DFT results

Task: estimate the HSE result for Te on O's site in monoclinic HfO2 in P21/c (charge -1, spin 1/2, on the O site with 3 Hf at a mean 2.08 Å, about C1 symmetry, nucleus: O with 4 Hf at 2.13 to 2.21 Å, 2.13 Å from the atom with the most spin).
Answer: ¹⁷O A_iso 0.95 MHz, anisotropic ¹⁷O hyperfine coupling constant b (A∥ = a + 2b) -3.22 MHz, nuclear quadrupole coupling constant of ¹⁷O -1.06 MHz, EFG asymmetry parameter η 0.83, ∫(ρ↑ − ρ↓) dV over the atom's Voronoi cell 0.043 electrons and p-orbital spin population in the atom's PAW sphere 0.004 electrons

Q: What does DD-PBE0 on HSE06 geometries give for the B-Al pair (B_Mg–Al_Mg) in MgO (charge +1, spin 1/2, about Cs symmetry, nucleus: O with 1 B at 1.53 Å and 5 Mg at 2.09 to 2.38 Å, 1.53 Å from the atom with the most spin)?
A: The ¹⁷O A_iso is -60.2 MHz, the anisotropic ¹⁷O hyperfine coupling constant b (A∥ = a + 2b) is -6.27 MHz, the nuclear quadrupole coupling constant of ¹⁷O is -4.31 MHz and the ∫(ρ↑ − ρ↓) dV over the atom's Voronoi cell is 0.044 electrons.

Q: What does DD-PBE0 on HSE06 geometries give for Mg on Al's site next to N on O's site in theta-Al2O3 in C2/m (charge +1, spin 1/2, on the O site with 3 Al at a mean 1.83 Å and the Al site with 6 O at a mean 1.93 Å, about C1 symmetry, nucleus: O with 3 Al at 1.73 to 1.87 Å, 2.71 Å from the atom with the most spin)?
A: The ¹⁷O A_iso is -7.23 MHz, the anisotropic ¹⁷O hyperfine coupling constant b (A∥ = a + 2b) is -3.91 MHz, the nuclear quadrupole coupling constant of ¹⁷O is 3.80 MHz and the ∫(ρ↑ − ρ↓) dV over the atom's Voronoi cell is 0.020 electrons.

Task: estimate the PBEsol on HSE06 geometries result for Al on Zr's site next to N on O's site in HfZrO4 in Pc (polar orthorhombic phase, Hf and Zr in alternate (001) planes, charge +3, spin 1/2, on the O site with 1 Hf and 2 Zr at a mean 2.11 Å, about C1 symmetry, nucleus: O with 1 N at 1.35 Å and 2 Hf at 2.22 to 2.30 Å, 1.35 Å from the atom with the most spin).
Answer: ¹⁷O A_iso -6.32 MHz, anisotropic ¹⁷O hyperfine coupling constant b (A∥ = a + 2b) -22.4 MHz, nuclear quadrupole coupling constant of ¹⁷O -12.2 MHz and ∫(ρ↑ − ρ↓) dV over the atom's Voronoi cell 0.132 electrons

Q: What does HSE give for Os incorporated on the Zr sublattice in monoclinic ZrO₂ in #14 (charge 0, spin 1, about C1 symmetry, nucleus: O with 3 Zr at 2.07 to 2.15 Å, 2.81 Å from the atom with the most spin)?
A: The ¹⁷O A_iso is -7.52 MHz, the anisotropic ¹⁷O hyperfine coupling constant b (A∥ = a + 2b) is -2.15 MHz, the nuclear quadrupole coupling constant of ¹⁷O is 1.76 MHz, the EFG asymmetry parameter η is 0.37, the ∫(ρ↑ − ρ↓) dV over the atom's Voronoi cell is 0.029 electrons and the local s-channel spin population (PAW-sphere projection) is 0.002 electrons.

Task: estimate the DD-PBE0 on HSE06 geometries result for the Li-N pair (Liᵢ–N_O) in alpha-quartz SiO₂ in #154 (charge +1, spin 1/2, about C1 symmetry, nucleus: O with 2 Si at 1.60 to 1.62 Å, 2.67 Å from the atom with the most spin).
Answer: ¹⁷O A_iso -3.57 MHz, anisotropic ¹⁷O hyperfine coupling constant b (A∥ = a + 2b) -4.24 MHz, nuclear quadrupole coupling constant of ¹⁷O -5.47 MHz and ∫(ρ↑ − ρ↓) dV over the atom's Voronoi cell 0.020 electrons

Q: What does PBEsol on HSE06 geometries give for C on O's site next to a vacancy of O in beta-Ga2O3 in C2/m (charge -1, spin 1/2, on the O site with 3 Ga at a mean 1.91 Å and the O site with 4 Ga at a mean 2.01 Å, about Cs symmetry, nucleus: O with 3 Ga at 1.89 to 1.93 Å, 7.4 Å from the atom with the most spin) (remark: this charge is never the stable one)?
A: The ¹⁷O A_iso is -4.46 MHz, the anisotropic ¹⁷O hyperfine coupling constant b (A∥ = a + 2b) is -0.82 MHz, the nuclear quadrupole coupling constant of ¹⁷O is 5.40 MHz and the ∫(ρ↑ − ρ↓) dV over the atom's Voronoi cell is 0.005 electrons.

Q: What does HSE give for the vacancy-Si pair (Va_O–Si_La) in hexagonal La₂O₃ (charge 0, spin 1/2, on the O site with 4 La at a mean 2.39 Å, about Cs symmetry, nucleus: O with 4 La at 2.33 to 2.43 Å, 2.43 Å from the atom with the most spin, mean of 2 alike) (remark: this charge is never the stable one)?
A: The ¹⁷O A_iso is -2.56 MHz, the anisotropic ¹⁷O hyperfine coupling constant b (A∥ = a + 2b) is -3.65 MHz, the nuclear quadrupole coupling constant of ¹⁷O is 0.94 MHz, the EFG asymmetry parameter η is 0.82, the ∫(ρ↑ − ρ↓) dV over the atom's Voronoi cell is 0.077 electrons and the p-orbital spin population in the atom's PAW sphere is 0.013 electrons.